DFT results

compound & space group & case & theory & remark & result \\
\hline
oxidative addition (OA) saddle point of the gas-phase reaction Ru(CO)$_{3}$ + NH$_{3}$ → RuH(NH$_{2}$)(CO)$_{3}$ & - & singlet pathway & ωB97X-D3(BJ) & - & length of the breaking N–H bond 1.53 Å; MBO of the breaking N–H bond 0.37; interatomic distance R(Ru-N) of the incipient bond 2.04 Å; Mayer bond index for the forming Ru-N bond 0.57; interatomic distance R(Ru-H) of the incipient bond 1.62 Å; Mayer bond index for the forming Ru-H bond 0.63 \\
gas-phase reaction Ge(OH) → Ge + OH & - & - & ωB97M-V//PBE0-D3(BJ) & not checked against measurements & bond dissociation enthalpy (BDE) at 298 K 404.6 kJ mol⁻¹; G(products) − G(reactants) at 298 K and 1 bar 375 kJ mol⁻¹; G(products) − G(reactants) at 500 K and 1 bar 354 kJ mol⁻¹; G(products) − G(reactants) at 700 K and 1 bar 332 kJ mol⁻¹ \\
surface reaction CH$_{2}$CHC_ads → CHCHC_ads + H_ads on single-crystal Ru(10$\bar{1}$1) & - & - & rev-vdW-DF2 & this method missed its lab check & energy barrier for the surface reaction from the adsorbed initial state 0.32 eV \\
4H-SiC & P63mc & P on C's site next to a vacancy of C, 4H polytype, charge -1, on the C site with 4 Si at 1.88 to 1.90 Å & r2SCAN & - & Bader effective charge of an individual Si atom at a distance of 2.1 Å from the defect center 2.66 e; Si Bader charge averaged over 2 atoms located 2.2 Å from the center of the defect 2.65 e; Bader effective charge of an individual Si atom at a distance of 2.3 Å from the defect center 1.50 e; C Bader charge averaged over 2 atoms located 3.0 Å from the center of the defect -2.59 e; C Bader charge averaged over 2 atoms located 3.1 Å from the center of the defect -2.75 e; C Bader charge averaged over 5 atoms located 3.2 Å from the center of the defect -2.73 e \\
the reaction CH* → C* + H* on Co/Si-terminated CoSi2(110) & - & - & r2SCAN+rVV10//rev-vdW-DF2 & not checked against measurements & ΔE of reaction with adsorbates at infinite separation 0.86 eV \\
ionizing collision of an electron with a free VOBr$_{2}$ molecule producing VOBr + Br⁺ + 2e & - & - & r2SCAN-D4//ωB97X-D3(BJ) & not checked against measurements & thermodynamic threshold (T = 0 K) 15.70 eV \\
lone Hf atom on a substrate-free pristine GaSe single layer & - & at the highest point of the minimum-energy path through the sheet & r2SCAN+rVV10 & the highest hop lies on one face, not in the crossing & distance from the sheet's mid-plane 3.76 Å; Bader partial charge of hafnium 1.00 e; Hirshfeld spin population of Hf, N↑ − N↓ 1.96 μB; total magnetic moment 2 μB; nearest-neighbor Hf–Se distance 2.58 Å; nearest-neighbor Hf–Ga distance 2.96 Å \\
Br⁻ formation from gaseous BBrI$_{2}$ by electron-induced ion-pair dissociation, leaving BI$_{2}$⁺ & - & - & PBE0-D3(BJ)//ωB97X-D3(BJ) & not checked against measurements & thermodynamic threshold (T = 0 K) 7.76 eV \\
otherwise clean silicon (001)-2×1 surface with one arsenic atom just beneath the site & - & reaction H* + H* → H2(g) (recombinative desorption) at neighbouring atoms of two dimers in one row (Si-H and Si-H), periodic surface cell, 2.36 nm² & r2SCAN+rVV10 & this method missed its lab check on barriers; a bare dimer is flat rather than buckled in some state; its electronic state is in doubt; the path was followed in a higher electronic state & activation energy 2.36 eV; reverse barrier from the adsorbed products 0.13 eV \\
6-atom Ru cluster on the bare RuAl(110) surface & - & best structure from the search, no reaction with the substrate & PBEsol & the same calculation in r2SCAN+rVV10 missed its lab check; a larger cell may hold a lower, longer shape & binding energy per atom relative to isolated adatoms (positive = bound) 0.52 eV; single-atom removal energy, referenced to an isolated adatom on the surface 0.82 eV; formation energy per metal atom (reference: bulk metal) 1.13 eV; binding energy per atom relative to free atoms (positive = bound) 6.64 eV; binding energy relative to separate adsorbed clusters of 4 and 2 atoms (positive if bound) 1.03 eV; binding energy relative to separate adsorbed clusters of 3 and 3 atoms (positive if bound) 1.58 eV \\
reaction AlH3(N(CH3)3)* → AlH3* + N(CH3)3* on Al/Ni-terminated NiAl(110) precovered with 1.2 acac per nm² & - & 1.64 nm² cell, acac: acetylacetonate & optB88-vdW//rev-vdW-DF2 & the same calculation in rev-vdW-DF2 missed its lab check on clean surfaces' barriers; only an estimate, as no saddle converged & energy barrier for the surface reaction from the adsorbed initial state 0.72 eV; transition-state energy relative to the gas-phase reactant -1.12 eV \\
gas-phase dissociative electron attachment e⁻ + Si(NMe2)3(OiPr) → Si(NMe2)2(OiPr) + NMe2⁻ & - & - & ωB97M-V//ωB97X-D3(BJ) & not checked against measurements & thermodynamic threshold (T = 0 K) 3.92 eV \\
an extra Rh atom in amorphous HfO2 & - & charge +1, mean over cells' lowest sites & r2SCAN & this method missed its lab check; a learned potential made the glass & nearest-neighbor distance of Rh 2.02 Å \\
ZrO$_{2}$:(Al,F) in the polar Pca2₁ phase, 12.5% cation-site Al and 6.25% anion-site F & - & fully relaxed Zr$_{28}$Al$_{4}$O$_{60}$F$_{4}$ supercell, one special quasi-random structure & r2SCAN+rVV10 & the polar phase is strongly distorted; a more distorted form of the stress-free polar phase is lower & Al effective coordination number 5.6; average bond length of Al 1.910 Å; Zr effective coordination number 6.1; average bond length of Zr 2.120 Å; O effective coordination number 3.1; average bond length of O 2.087 Å \\
loss of one H atom from adsorbed Sc(C$_{2}$H$_{5}$)Cl$_{2}$ to the Al/Sc-terminated Al$_{3}$Sc(111) surface, leaving Sc(C$_{2}$H$_{4}$)Cl$_{2}$* and H* & - & - & harmonic transition-state theory on r2SCAN+rVV10//rev-vdW-DF2 & the same calculation in rev-vdW-DF2 missed its lab check on barriers; the barrier may be too low, as DFT didn't follow the whole path & log10 of the forward rate coefficient in s⁻¹ at 200 °C 5.5; log10 of the forward rate coefficient in s⁻¹ at 300 °C 6.8; log10 of the forward rate coefficient in s⁻¹ at 400 °C 7.8; log10 of the reverse rate constant in s⁻¹ at 300 °C, per site at unit coverages 8.0 \\
gas-phase dissociation InO(OH)⁺ → InO⁺ (as loosely held pieces) + OH & - & - & ωB97M-V//ωB97X-D3(BJ) & not checked against measurements & D(0 K) 2.65 eV \\